Simulation summary

Mg2CrTiN4 [C2/m] by r2SCAN => crystal density 4.47 g/cm³, formation energy ΔEcp relative to the most competing phases 22 meV/atom, E_coh 5.04 eV atom⁻¹, DOS(EF) 0.14 per eV per atom
LaAu3C3 [Cm, no. 8] by r2SCAN => crystal density 10.31 g/cm³, formation energy ΔEcp relative to the most competing phases 45 meV/atom, E_coh 5.69 eV atom⁻¹, DOS(EF) 0.23 per eV per atom
Ba2Mn2Ni4BeSiAs4 [I4/mmm, no. 139] by r2SCAN => elastic shear modulus 37 GPa, Young's modulus 95 GPa
NiPd5 [P4/mmm] by r2SCAN => crystal density 11.44 g/cm³, formation energy ΔEcp relative to the most competing phases 2 meV/atom, E_coh 4.21 eV atom⁻¹, DOS(EF) 1.12 per eV per atom
GdV [Cmcm, no. 63] by r2SCAN => crystal density 7.13 g/cm³, formation energy ΔEcp relative to the most competing phases 57 meV/atom, E_coh 4.29 eV atom⁻¹, DOS(EF) 1.00 per eV per atom
SrLuYO4 [P-6] by r2SCAN => crystal density 6.84 g/cm³, E_coh 6.67 eV atom⁻¹
MgCdZnO3 [P3m1, no. 156] by r2SCAN => crystal density 5.64 g/cm³, formation energy ΔEcp relative to the most competing phases 62 meV/atom, E_coh 4.02 eV atom⁻¹, DOS(EF) 0.04 per eV per atom
NaSrHgCdGeBi [P21/m] by r2SCAN => atomic volume 27.1 Å^3/atom
Ba3NbO6 [P1, no. 1] by r2SCAN => enthalpy of formation -2.86 eV atom⁻¹
cuprite Cu2O by r2SCAN+rVV10 => magnetization M 0.00 μB/atom
Y2RuO4F [I4/m, no. 87] by r2SCAN => crystal density 5.79 g/cm³, E_coh 6.40 eV atom⁻¹, DOS(EF) 0.274 per eV per atom
Cu2FeF6 [P2_12_12, no. 18] by r2SCAN+U => max. atomic moment 3.42 μ_B, spontaneous magnetization 0.00 T, E(lowest non-FM order) − E(FM) -12 meV per magnetic atom